Simulation summary

monoclinic InAl<sub>4</sub>As<sub>2</sub>Sb<sub>3</sub>(0 1 0) slab (space group Cm), 4.3 Å film by HSE06 hybrid DFT → calculated bandgap energy 2.15 eV
LaSnSe (space group P4/nmm), (100) surface, 4.2 Å film by HSE06 hybrid DFT (remark: doubtful) → calculated bandgap energy 0.66 eV
RhPoAt (space group C2/m), sheet, 1 layer by N12-SX → calculated bandgap energy 1.37 eV
monoclinic Au<sub>3</sub>In<sub>2</sub>Bi<sub>2</sub>(0 0 1) slab (space group C2/m), 5.7 Å film by HSE06 hybrid DFT → calculated bandgap energy 0.00 eV
Cd3Se2S (space group F222) by HSE06 hybrid DFT → calculated bandgap energy 1.66 eV
orthorhombic TaWMo<sub>2</sub>(0 1 0) slab (space group Imm2), 4.5 Å film by r2SCAN meta-GGA → calculated bandgap energy 0.00 eV
MgY<sub>2</sub>Au, slab model of the (110) surface, about 8 Å thick by HSE06 hybrid DFT → calculated bandgap energy 0.00 eV
In<sub>5</sub>P<sub>4</sub>Sb, slab model of the (010) surface, about 11 Å thick ({110} on the underlying cubic axes), with As for the outermost P by HSEsol → calculated bandgap energy 0.93 eV
monoclinic Zr<sub>3</sub>Ta<sub>2</sub>C<sub>5</sub>(1 0 0) slab (space group C2/m), 4.7 Å film by HSE06 hybrid DFT → calculated bandgap energy 0.00 eV
trigonal Au<sub>2</sub>AgInSb (space group P3m1) by HSE06 hybrid DFT → calculated bandgap energy 0.00 eV
tetragonal Zr<sub>8</sub>Cu(0 0 1) slab (space group I4/mmm), 6.3 Å film by r2SCAN+D3(BJ) → calculated bandgap energy 0.00 eV
triclinic Mg<sub>4</sub>ZrTiO<sub>8</sub> (space group P-1) by AM05 → calculated bandgap energy 2.99 eV
rhombohedral VMn<sub>3</sub>Te<sub>8</sub> (space group R-3m), 2D slab, 2 layers by HSE06 hybrid DFT → calculated bandgap energy 0.00 eV
cubic TaMoNiAl(1 1 0) slab (space group F-43m), 8.7 Å film by HISS → calculated bandgap energy 0.00 eV
orthorhombic titanium monosilicide (space group Cmmm) by DFT-LDA → calculated bandgap energy 0.00 eV; vs measured: TiSi (Pnma): band gap = 0 eV (metallic, no gap)
ZrSe2I2 (space group C2/m), sheet, 4 layers by HSE06+D3 → calculated bandgap energy 2.05 eV